## tetragonal Np1 O4 Rb2 in I4/mmm
DFT (r2SCAN) results
V/N: 18.6 Å³ per atom

## trigonal F6 K2 Pb1 in P$\bar{3}$m1
hybrid DFT (HSE06) results
theoretical direct band gap: 5.54 eV

## triclinic Cr1 Mg1 O3 in P$\bar{1}$
r2SCAN+U results
calculated density: 4.21 g/cm3
signed distance to the hull of all other phases (positive above): 68 meV/atom

## orthorhombic Br1 Cl3 Cr1 Rb2 in Aea2
r2SCAN+U+rVV10 results
remark: the magnetic order is undecided
magnetization M: 0.57 μB/atom